Compound, Space group, Case, Theory, Remark, Result
TiNi2Cu (100), Pmmn, 6.3-Å-thick slab, AM05, -, average DOS within approximately ±0.2 eV of the Fermi level 0.417 states/eV per atom
Nb2AlC MAX phase, -, "O replacing C (OC), substitution level 1/8", r2SCAN, -, a 3.084 angstrom; unit-cell edge length c 14.04 angstrom; average of the 6 shortest interatomic distances from the doping site 2.231 angstrom; ΔV/V (per-atom volumes) -0.615 %
TaMoReS6, -, "neutral antisite Mo on the S sublattice (MoS) (next to 1 Re and 2 Ta) in a sheet, 27-atom cell, μi = μi(pure element)", r²SCAN+rVV10, doubtful: it includes the strain energy of another functional's geometry, E_f 5.66 eV
TiPd4 (001), I4/m, 7.7-Å-thick slab, MEAM (force field), -, specific surface energy 2.27 J/m2
Ga4Al2AsSb5, P1, "neutral Sb vacancy (site 5 of 5), 36-atom cell, from the pure elements", HSE06, doubtful: it includes the strain energy of another functional's geometry, E_f 3.40 eV
TaTiP2, Pc, -, PET-OMat-S (machine-learned potential), -, heat of formation -0.99 eV per atom
Hf2Zr2Nb3N7, C2/m, -, PBEsol, -, heat of formation -1.60 eV per atom
Rh2AgZn3 (010), Cmmm, 19.0-Å-thick slab, rev-vdW-DF2, -, E_vac − EF 4.98 eV
FeSn, -, "(10-11)-cut slab, ~8 Å thick, outermost Sn replaced by Ge", PBEsol, -, mean NN distance 2.485 angstrom; z_max − z_min of the atomic positions 8.041 angstrom; distance from a substituent to the closest unsubstituted atom of the slab 2.367 angstrom
Sn4GeSi7, Cm, "neutral Sn vacancy (VSn) (site 4 of 4), 36-atom cell, μi = μi(pure element)", PBEsol, doubtful: it relaxed to a cell whose proportions differ from the given one's by over 8%, E_f 0.60 eV
FrLi2As, Pmmn, "(010) surface, 7.0 Å film", r²SCAN+D3(BJ)+SOC, -, IP 2.76 eV
SnSO, P2_13, -, TPSS, doubtful, k (589 nm) 0.529
Hf2Mo3Ge4 (010), P2_1/c, 10.2-Å-thick slab, PBEsol, -, specific surface energy 2.01 J/m2
Zr2TiS6, P-3m1, "neutral Zr vacancy (VZr), 36-atom supercell", LDA, "doubtful: the moment doesn't fit the electron count, so bands are partly filled on this k-mesh", total spin magnetic moment of the cell 0.666 μ_B; largest on-site spin moment 0.145 μ_B
Ag4B4TeSSe6, P1, -, PET-OMAD-S (machine-learned potential), -, compression modulus 71 GPa
La2Ir2Ni, Immm, "(100) surface, 4.3 Å film", BLYP, -, average DOS within approximately ±0.2 eV of the Fermi level 1.297 states/eV per atom